Compound & Symmetry & measured & Method & Calculated bandgap [eV] \\
\hline
1T-niobium ditelluride & P-3m1, no. 164 & NbTe2 (phase not stated): band gap 0 eV (metallic, no gap) & r2SCAN+rVV10 & 0.00 \\
Mg2CdO3 & P-3m1 & - & r²SCAN & 2.73 \\